{"formula": "orthorhombic CsO2Cl", "sg": "No. 63", "xc": "PBEsol", "mean electron mass [electron masses]": 0.81}